Simulation summary

We ran r2SCAN+rVV10 on C11H16N4O5 in No. 4 and found that its electron density-of-states effective mass is 8.9 mₑ, its Nc at 300 K is 6.7e+20 cm⁻³, its ΔE to next CB is 0.00 eV, its effective mass of a hole (m*h) is 4.1 mₑ, its m*_DOS,h is 8.6 mₑ and its effective density of states in the valence band at 300 K is 6.3e+20 cm⁻³.